Compound; Symmetry; Case; Theory; Remark; Result
InGaS3; P61; Cl substituting for S (site 2 of 3), 1 in 18; r2SCAN; -; "net spin magnetisation per cell 1 μ_B; maximum local spin moment 0.287 μ_B"
trigonal ruthenium(III) iodide; #162; 2D slab, 2-layer stack; LDA; doubtful; electron work function 5.31 eV
tetragonal MgRb2Cl2I2; #139; -; PBEsol; -; ΔE_f -1.77 eV/atom
FePd2Cu; P4/mmm; (110) surface, 7.7 Å film; r2SCAN; -; "density of states within about 0.2 eV of the Fermi energy 0.636 states/eV per atom; maximum local spin moment 3.431 μ_B"
β-molybdenum digermanide; #139; -; r2SCAN; -; density of states within about 0.4 eV of the Fermi energy 0.201 states/eV per atom
rhombohedral ZnPdMgBa; #160; indium dopant on a magnesium site (In(Mg)), 1/8 substitution; HSE06; -; density of states within about 0.4 eV of the Fermi energy 0.469 states/eV per atom
trigonal BeBaPH; #156; -; PBEsol; -; "second-order elastic constant C44 55.38 GPa; ν (Hill average) 0.200; longitudinal wave velocity of the polycrystalline aggregate 5.381 km s⁻¹; S-wave velocity of the polycrystalline material 3.296 km s⁻¹; Debye characteristic temperature from elastic data 422.7 K"
CdCu5As2S6Se2; Pm; far pair; r2SCAN; -; minimum Cd–Cd separation 6.581 Å
tetragonal InCuAu; #107; (110) facet, slab thickness = 9.6 Å; r2SCAN; doubtful; density of states within about 0.2 eV of the Fermi energy 0.301 states/eV per atom
tetragonal Ir3MoTi4; #139; (100) facet, slab thickness = 4.4 Å; r2SCAN; -; surface formation energy 2.32 J/m2
cubic Cu3Ti5; #229; -; HSE06; -; maximum phonon frequency at Γ (simulation cell) 224.7 1/cm
tetragonal Ir4TaMg3; #123; -; r2SCAN; -; density of states within about 0.4 eV of the Fermi energy 0.236 states/eV per atom